First-principles data

Task: estimate the DFT-r2SCAN result for Ge substituting for C (site 1 of 6) in Nb2WSi3C6 (P3m1) (1 in 24).
Answer: ΔE_sub 3.39 eV